When W diffusion along the Σ3 (111)[1-10] symmetric tilt grain boundary in bcc Mo is calculated with RPBE (remark: the same calculation in r2SCAN missed its lab check), the activation energy for diffusion along [1-10] (including any defect formation energy) is 2.27 eV, the activation energy for diffusion along [11-2] (including any defect formation energy) is 2.27 eV, the change in diffusion activation energy from bulk to boundary (direction of lowest activation energy) is -1.94 eV and the lowest grain-boundary diffusion activation energy relative to bulk, including the segregation energy is -1.94 eV. When W diffusion in bulk Ru is calculated with DFT (PBEsol) (remark: the same calculation in r2SCAN missed its lab check), the diffusion activation energy Q, including any defect formation is 5.56 eV. We ran DFT (PBEsol) on C diffusion along the Σ11 (113)[1-10] symmetric tilt grain boundary in fcc Ir (remark: the same calculation in r2SCAN missed its lab check) and found that its activation energy for diffusion along [1-10] (including any defect formation energy) is 1.26 eV, its activation energy for diffusion along [33-2] (including any defect formation energy) is 1.39 eV, its change in diffusion activation energy from bulk to boundary (direction of lowest activation energy) is -0.48 eV and its lowest grain-boundary diffusion activation energy relative to bulk, including the segregation energy is -1.14 eV. We ran r2SCAN meta-GGA on Sn diffusion in fcc Rh (bulk) (remark: this method missed its lab check) and found that its diffusion activation energy Q, including any defect formation is 3.42 eV. We ran DFT (PBEsol) on GB diffusion of Ti in the Σ5 (310)[001] symmetric tilt GB of fcc Al (remark: the same calculation in r2SCAN missed its lab check) and found that its activation energy for diffusion along [001] (including any defect formation energy) is 1.36 eV and its activation energy for diffusion along [1-30] (including any defect formation energy) is 1.79 eV.